Calculated properties

## GeSbTe3 in R3m, rhombohedral
PBEsol + SOC results
phonon cutoff energy: 22 meV

## ordered ZnSe0.75S0.25 in P-43m, cubic, mobile electrons
PBEsol on HSE06 bands results
phonon cutoff energy: 37 meV

## TaGa3 in I4/mmm
r²SCAN results
phonon cutoff energy: 30 meV

## Zr6ON2 in Pnnm
r²SCAN results
phonon cutoff energy: 61 meV

## Zr-Pt-Al compound ZrPtAl in P-62c, hexagonal
r²SCAN results
phonon cutoff energy: 40 meV

## LaNi2Al5 in Immm
r²SCAN results
phonon cutoff energy: 56 meV

## Ti-W compound TiW7 in P4/mmm, tetragonal
r²SCAN results
phonon cutoff energy: 39 meV

## CaC2-type lutetium dicarbide in I4/mmm, tetragonal
r²SCAN results
phonon cutoff energy: 210 meV

## Th-Mg compound ThMg2 in Fd-3m, cubic
r²SCAN results
phonon cutoff energy: 42 meV

## scandium tin boride (Sc3SnB) in Pm-3m, cubic
PBEsol + SOC results
phonon cutoff energy: 71 meV

## Ba-Rh-Pd-Sn compound BaRhPdSn2 in P4/nmm, tetragonal
PBEsol + SOC results
phonon cutoff energy: 25 meV

## BaCu2Sb2 in P4/nmm
r²SCAN results
phonon cutoff energy: 20 meV

## calcium silicide (CaSi3) in I4/mmm, tetragonal
r²SCAN results
phonon cutoff energy: 52 meV

## Ca2VIr3 in P63/mmc
r²SCAN results
phonon cutoff energy: 35 meV

## V3Cu in Cmmm
r²SCAN results
phonon cutoff energy: 42 meV

## LaPd5 in P6/mmm
r²SCAN results
phonon cutoff energy: 34 meV

## hafnium aluminum nitride (Hf6Al2N) in Fm-3m, cubic
r²SCAN results
phonon cutoff energy: 62 meV

## beta-germanium nitride in P63/m, hexagonal, mobile electrons
PBEsol on HSE06 bands results
phonon cutoff energy: 115 meV

## Sc-Ni-Al compound Sc3Ni6Al2 in Im-3m, cubic
r²SCAN results
phonon cutoff energy: 48 meV

## CaMg2Au in Cmcm
r²SCAN results
phonon cutoff energy: 32 meV

## Mg3Ir in P63cm
r²SCAN results
phonon cutoff energy: 43 meV

## Hf-Rh-Zn-Al compound HfRh4Zn2Al in P4/mmm, tetragonal
r²SCAN results
phonon cutoff energy: 39 meV

## Sc3Se2S2 in C2/m, monoclinic
r²SCAN results
phonon cutoff energy: 40 meV

## calcium cobalt silicide (CaCo2Si2) in I4/mmm, tetragonal
r²SCAN results
phonon cutoff energy: 51 meV

## titanium tin carbide MAX phase in P63/mmc, hexagonal
PBEsol + SOC results
phonon cutoff energy: 78 meV

## antiperovskite SrPt3P
PBEsol + SOC results
phonon cutoff energy: 54 meV

## strontium silicide (SrSi6) in Cmcm, orthorhombic
r²SCAN results
phonon cutoff energy: 54 meV

## half-Heusler LiInSn in F-43m, cubic
PBEsol + SOC results
phonon cutoff energy: 33 meV

## α-tungsten monoboride
r²SCAN results
phonon cutoff energy: 86 meV

## Ca-Y-Ag compound Ca2YAg3 in P4/mmm, tetragonal
r²SCAN results
phonon cutoff energy: 24 meV

## yttrium copper antimonide (YCuSb2) in P4/nmm, tetragonal
PBEsol + SOC results
phonon cutoff energy: 24 meV

## ditantalum silicide (Ta2Si) in I4/mcm, tetragonal
PBEsol + SOC results
phonon cutoff energy: 56 meV